Rb₂ZnCl₂Br₂ (#139) by optPBE-vdW → frequency of the lowest Γ-point optical mode (negative values denote imaginary frequencies) 26.17 cm-1
WTa₃Co₇Cu (#156) by mBEEF → mean density of states in a window of roughly ±0.4 eV centred on EF 0.928 states/eV per atom, spin polarisation near the Fermi level 3.17 %, largest atomic spin magnetic moment 1.430 Bohr magnetons
tetragonal Mo2B (I4/mcm), +1% uniaxial strain along [001], other dimensions held by LDA → mean density of states in a window of roughly ±0.2 eV centred on EF 0.718 states/eV per atom
Sc₄Mn₂Fe₂Si₃Ge (#6) by r2SCAN → net magnetization 0.97 μ_B/atom
Mo₆Al₇ (#166), -2% uniaxial strain parallel to [0001] by HSE06 → mean density of states in a window of roughly ±0.4 eV centred on EF 0.423 states/eV per atom
Ni₂CuAuTe₈ (#12) by vdW-DF-C09 → theoretical bandgap energy 0.00 eV
Cu7Fe (I4/mmm) by PBEsol → volume per atom 11.5 Å³/atom
HfTiAsP (P63mc) by revTPSS → ΔHf -1.23 eV per atom
Co₂Pt₃ (#12) by MS0 → mean density of states in a window of roughly ±0.2 eV centred on EF 0.584 states/eV per atom, spin polarisation near the Fermi level -10.42 %, largest atomic spin magnetic moment 2.176 Bohr magnetons
Cs₂CrClBr₅ (#107) by r2SCAN → mean density of states in a window of roughly ±0.2 eV centred on EF 0.947 states/eV per atom, spin polarisation near the Fermi level 57.02 %, largest atomic spin magnetic moment 2.836 Bohr magnetons
NbMo₃Se₆Te₂ (#156), biaxial ε∥ = +1.6%, (0001) plane by r2SCAN+rVV10 (remark: doubtful: the average over energy may be far from the value at the Fermi level itself, and can even change the other way) → mean density of states in a window of roughly ±0.4 eV centred on EF 0.240 states/eV per atom
ZrSn₂S₆ (#162) by vdW-DF2 → arithmetic mean of the Voigt and Reuss shear moduli 14.01 GPa, VRH-averaged elastic modulus E 36.10 GPa, C11 89.32 GPa, C12 30.83 GPa, C13 10.70 GPa